Computed values

Compound, Space group, Functional, Remark, Enthalpy of mixing ΔH_mix from the P4/mmm end members TiNi6Ga and TiNi6Al [meV atom⁻¹]
ordered TiNi6Al0.5Ga0.5, "I4/mmm, #139", AM05, doubtful: it includes the strain energy of another functional's geometry, 0.750